DFT results

At the PET-OMat-S (machine-learned potential) level, hexagonal AgNdSn in P63mc, No. 186 shows a volume per atom of 25.7 Å^3/atom.